Computed values

compound	symmetry	case	method	remark	result
Ru at the Σ13 (320)[001] symmetric tilt grain boundary in fcc Cu	-	one solute atom per 0.69 nm²	PBEsol	only its sign in r2SCAN was checked against measurements	Rice-Wang change in the work of separation per solute atom (negative if embrittling) (solute at its most stable site on either fracture surface) 0.08 eV
clean InN(0001)-2×2 with In adatoms	-	reaction PH3(g) → PH2* + H* (dissociative adsorption; PH2 goes to the In rest atom and H to the In adatom) at an adatom and the nearest rest atom (bare In and bare In), 1.30 nm² cell	HSE06-D3(BJ)//r²SCAN+rVV10	not checked against measurements; its electronic state is in doubt	reaction energy (from the separated reactants to the product) -1.51 eV
amorphous gallium zinc oxide (Ga:Zn = 5:1 in atomic ratio) with interstitial oxygen	-	at a site where it rests at charge 0 as a peroxide ion, with O bonded to Ga at 1.89 Å, and O bonded to Ga at 1.93 Å, Ga at 1.96 Å, Fermi level at the conduction band minimum, against ½O2	HSE06	a learned potential made the glass; not checked against measurements, and a related check on crystals missed; one site in one model	formation energy (charge -2) -1.99 eV
amorphous indium zinc oxide (In:Zn = 2:1 in atomic ratio) with interstitial hydrogen	-	168-atom supercell, sample 6	r²SCAN + transition-state theory	a learned potential made the glass; not checked against measurements	ratio of the proton's diffusivity to the deuteron's (at 300 °C) 1.7
amorphous SiO2 with 1.4 free OH per nm²	-	etch step (*O)SiF3 + H2O(g) → *OH + SiF3(OH)(g) (H2O breaking the last Si-O back bond; once the site has reacted with 2 HF), at the Si that starts bonded to F at 1.56, F at 1.57, F at 1.58 and O at 1.59 Å, whose 1.59 Å bond breaks, 1.45 nm² cell	transition-state theory on RPBE//r²SCAN+rVV10	r2SCAN+rVV10 missed its lab check on barriers; a higher saddle may lie on the way; one patch of a glass that a learned potential made; one site of one small amorphous model; the surface is metastable, as it has a lower form	log10 of the rate of crossing the barrier in s⁻¹ (from the gas at 1 Torr, per free site, 25 °C) -17.7; log10 of the rate of crossing the barrier in s⁻¹ (from the gas at 1 Torr, per free site, 250 °C) -9.5; log10 of the rate of crossing the barrier in s⁻¹ (from the gas at 1 Torr, per free site, 600 °C) -5.0
clean Pt(111) surface	-	surface Pt atom (bonded to 9 Pt, and to F of the adsorbate; 0.1 Å above the adsorbate-free surface's top heavy atom) beside adsorbed atomic F, θ = 0.94 nm⁻²	r²SCAN ΔSCF on r²SCAN+rVV10 geometries	its lab check passed, but had no case like this	core-level Pt 4f7/2 binding energy (from the Fermi level, calibrated to one measured line) 71.52 eV; core-level Pt 4f7/2 binding-energy shift (relative to the substrate's own line) 0.46 eV; initial-state part of the Pt 4f7/2 shift (relative to the substrate's own line) 0.36 eV; final-state (screening) part of the Pt 4f7/2 shift (relative to the substrate's own line) 0.10 eV
the first transition state in the aqueous cleavage of the Si-O bond of Si(OSiH3)2(SiH3)-OSiH3 (a cluster model of silicon's native oxide) by H3PO4	-	3 further explicit waters, etchant at 1 mol/L, associative path; at this point: Si-O forms	ωB97M-V/SMD//B3LYP-D4	-	Si-O Wiberg bond order (bond to the leaving group) 0.60; intrinsic atomic orbital charge on the central Si 1.46 e; intrinsic atomic orbital charge on the leaving O -1.02 e; Si-O Wiberg bond order (forming bond) 0.27
the reaction Mo(CH2CHCH2)4* → Mo(CH2CHCH2)3* + CH2CHCH2* on Mo(110) precovered with 11.4 H per nm²	-	1.75 nm² cell	harmonic transition-state theory on optB88-vdW//rev-vdW-DF2	the same calculation in rev-vdW-DF2 missed its lab check on clean surfaces' barriers; may be too fast, as any rise to the separated fragments isn't counted	log10 of the forward rate constant in s⁻¹ (200 °C) 1.9; log10 of the forward rate constant in s⁻¹ (300 °C) 3.9; log10 of the forward rate constant in s⁻¹ (400 °C) 5.3
an isolated pair of neutral Os and Tl atoms	-	lowest electronic state found	scalar-relativistic r²SCAN	-	energy of the next electron configuration found above the lowest (0.45 Å apart) 0.78 eV; energy of the next electron configuration found above the lowest (1 Å apart) 0.59 eV; energy of the next electron configuration found above the lowest (1.1 Å apart) 0.03 eV; energy of the next electron configuration found above the lowest (1.2 Å apart) 0.06 eV; energy of the next electron configuration found above the lowest (1.3 Å apart) 0.10 eV; energy of the next electron configuration found above the lowest (1.4 Å apart) 0.26 eV
gallium nitride (GaN)	-	Mn-for-Ga substitution neighboring a B-for-Ga substitution, charge +1, spin 3/2, about C1 symmetry, nucleus: Ga with 4 N at 1.93 to 2.00 Å, 3.11 Å from the atom with the most spin	r²SCAN on HSE06 geometries	-	quadrupole coupling eQVzz/h of ⁶⁹Ga 14.6 MHz; net spin on the atom (in its Voronoi cell) 0.010 electrons
second intermediate in the aqueous oxidation of the Si-Si bond of Si(SiH3)F2-SiH3 (a cluster model of silicon) by H2O2	-	1 further explicit water, etchant at 1 mol/L, multistep oxidation; at this point: adduct	ωB97M-V/SMD//B3LYP-D4	-	Si-Si Wiberg bond order (bond to the leaving group) 0.91; intrinsic atomic orbital charge on the central Si 1.20 e; intrinsic atomic orbital charge on the leaving Si 0.29 e; Si-O Wiberg bond order (new bond) 0.50
HfO2	Pca21	Sr on Hf's site next to Y on Hf's site, charge 0, spin 1/2, about C1 symmetry, nucleus: Y with 8 O at 2.10 to 2.53 Å, part of the defect, 4.34 Å from the atom with the most spin	HSE06	a lower, rearranged state exists; the electron may be partly the host's own; the isotropic part lacks core polarization	principal ⁸⁹Y hyperfine value (smallest in size) -0.04 MHz; principal ⁸⁹Y hyperfine value (middle in size) -0.06 MHz; principal ⁸⁹Y hyperfine value (largest in size) -0.99 MHz